HSE12s predicts that Ca₅MgS₆ (space group No. 12) has a computed band gap of 3.61 eV.